formula; symmetry; method; volume per atom [Å3/atom]
Co2HfGa; Fm-3m; r²SCAN; 13.6
SrMg5N4; P-3m1; r²SCAN; 12.8